DFT results

MoRu (P4/mmm) / PBE (remark: without LO-TO splitting) / highest zone-center phonon frequency: 206 cm-1
LaLuY2O6 (I-42m) / PBEsol / mean electron effective mass: 1.02 m_e
Pd5InAs (P4/mmm), +1.5% biaxial strain parallel to (001) / PET-MAD-S 1.6 (machine-learned potential) / volume: 16 Å³/atom
6H-ZnS, initial space group P63mc, form 1 / LDA / theoretical band gap: 2.2 eV; vs experiment: band gap 3.84 eV (6H)